Cs2BaCd2Te4 (space group C2/m) | PET-OMat-S (machine-learned potential) | G_VRH 8.09 GPa | Young's modulus E in the Hill approximation 20.25 GPa | isotropic Poisson ratio (VRH) 0.251 | isotropic aggregate VP 2.248 km/s | vt (polycrystal) 1.296 km/s | Debye characteristic temperature from elastic data 121.7 K
Ga3BP2Sb2 (space group Cm) | DFT (r2SCAN) | V/N 22 A^3/atom
Ca4Ni3Bi8 (space group P-4m2) | BEEF-vdW | N(E) within ~0.4 eV of EF 0.675 states/eV per atom
La6ZnGa5 (space group Immm), (001) face, d_slab = 7.9 Å | HSEsol | work function φ 3.4 eV
Ru2PtNiAl4 (space group R-3m), (11-20) surface, 10.5 Å film | rev-vdW-DF2 (remark: doubtful: it includes the strain energy of another functional's geometry) | surface energy γ 2.0 J m-2
TaGaOCl4 (space group C2), sheet, 3 layers thick | rVV10 | cleavage energy Ecl 0.3 J m-2
La4RhPd (space group P4/mcc) | DFT (r2SCAN) | formation energy from the elements -0.5 eV atom⁻¹
Zn7S5Te2 (space group Cm) | SevenNet-0 (machine-learned potential) | bulk modulus B 60 GPa
Ta4SnC2As (space group P-6m2), (11-20) face, d_slab = 6.5 Å | DFT (r2SCAN) | work function φ 4.3 eV
Zr3CN2 (space group P-6m2) | PET-OMat-S (machine-learned potential) | stiffness matrix element C44 114.5 GPa | isotropic Poisson ratio (VRH) 0.245
LaY2In9 (space group P4/mmm), Ta substituting for Y, 1-in-4 replacement | hybrid DFT (HSE06) (remark: doubtful) | energy of substitution 3.4 eV
Sc4Pb5Ge3 (space group Cm) | DFT (r2SCAN) | N(E) within ~0.4 eV of EF 0.502 states/eV per atom | G_VRH 29.82 GPa | Young's modulus E in the Hill approximation 77.63 GPa | frequency of the highest optical mode at Γ in the computed cell 223.1 cm-1 | E_mix (ref. ScGe2 and ScPb2, both Cmcm) 87.42 meV per atom | isotropic Poisson ratio (VRH) 0.302